First-principles data

We ran rVV10 on L12 NbRu3 (remark: without LO-TO splitting) and found that its top zone-centre optical mode is 203 cm⁻¹.